DFT results

Compound & Space group & Case & Functional & Result \\
\hline
tetragonal Pt$_{4}$Cu$_{3}$ & I4/mmm, #139 & - & HISS & theoretical electronic band gap 0.00 eV \\
orthorhombic perovskite NaOsO$_{3}$ & - & - & MACE-MPA-0 (machine-learned potential) & enthalpy of formation -1.39 eV atom⁻¹ \\
pyrite-type RuO$_{2}$ & - & Cu$_\text{Ru}$ center, 1/8 substitution & HSE & substitution energy E$_{sub}$ 3.12 eV \\
(101) tetragonal Y$_{5}$PtZn$_{4}$ surface & P4/mmm, #123 & film thickness 13.8 Å & r²SCAN & mean NN distance 2.921 Å; slab thickness d between the centres of the outermost atoms 13.16 Å; shortest nearest-neighbor distance 2.734 Å \\
orthorhombic MgAg$_{2}$GeS$_{4}$ & Pmn2$_{1}$, #31 & Pb$_\text{Ag}$ center, 25% Pb substitution & r²SCAN & theoretical widest gap in the density of states around E$_{F}$ 0.985 eV; theoretical energy gap between occupied and unoccupied states 0.000 eV \\
Ti$_{2}$Al & - & film with its surfaces parallel to the (010) planes, ~9 Å thick & r²SCAN & E$_{vac}$ − E$_{F}$ 4.43 eV \\
monoclinic Ga$_{5}$P$_{3}$As$_{2}$ & Cm, #8 & - & HSE & mean atomic volume 21.4 Å³/atom \\
(110) tetragonal Hf$_{2}$NbAg surface & P4/mmm, #123 & film thickness 7.1 Å & SevenNet-l3i5 (machine-learned potential) & surface energy per unit area 1.24 J/m² \\
(110) tetragonal Co$_{2}$ZnAl$_{3}$ surface & P4/mmm, #123 & film thickness 6.1 Å & r²SCAN & mean NN distance 2.477 Å; slab thickness d between the centres of the outermost atoms 4.722 Å; shortest nearest-neighbor distance 2.411 Å \\
rhombohedral Zr$_{5}$O$_{8}$ & R-3m, #166 & - & r²SCAN & enthalpy of formation -3.23 eV atom⁻¹ \\
(110) tetragonal Cd$_{4}$SnS$_{5}$ surface & I4/mmm, #139 & film thickness 10.9 Å & HSE & theoretical smallest valence-to-conduction band gap at the same k-point 1.022 eV \\
(110) tetragonal RhPtCu$_{4}$ surface & P4/mmm, #123 & film thickness 7.7 Å & WC & DOS near E$_{F}$ (about ±0.2 eV) 0.948 states/eV per atom \\
orthorhombic Ca$_{2}$Pd$_{2}$Ag & Immm, #71 & - & HSE & DOS near E$_{F}$ (about ±0.2 eV) 0.265 states/eV per atom \\
geikielite (MgTiO3) & R-3 & Fe substituting for Mg, 1 in 8 & PBEsol+DMFT & largest local d moment surviving at long times in the paramagnet 3.798 Bohr magnetons; maximum equal-time d-shell moment 3.831 Bohr magnetons \\
(110) tetragonal SrZrPd$_{2}$ surface & P4/mmm, #123 & film thickness 4.8 Å & LDA & E$_{vac}$ − E$_{F}$ 2.40 eV \\
hexagonal InSb$_{2}$ & P6/mmm, #191 & - & r2SCAN+rVV10 & DOS near E$_{F}$ (about ±0.4 eV) 0.497 states/eV per atom \\